According to PET-OMat-S (machine-learned potential), NbCo2Ge2 in I4/mmm has a bulk modulus of 172 GPa. At the PBEsol level, Co4MnGe6 in I-42m shows an elastic constant C13 of 98.46 GPa, an elastic constant C33 of 259.3 GPa, an elastic constant C44 of 84.03 GPa, a largest spin moment on one atom of 3.974 μB, a Poisson's ratio (Hill average) of 0.284 and a longitudinal speed of sound in a polycrystal of 5.681 km/s.